formula	symmetry	theory	CBM effective mass [m_0]
RbCs2OCl	#127	PBEsol	0.37
CsGeTlCl6	#149	PBEsol+D3(BJ)	1.60